Computed values

PtMgSe2 in C2/m by PET-MAD-S 1.6 (machine-learned potential) (remark: without LO-TO splitting) -> top zone-centre optical mode 256 cm⁻¹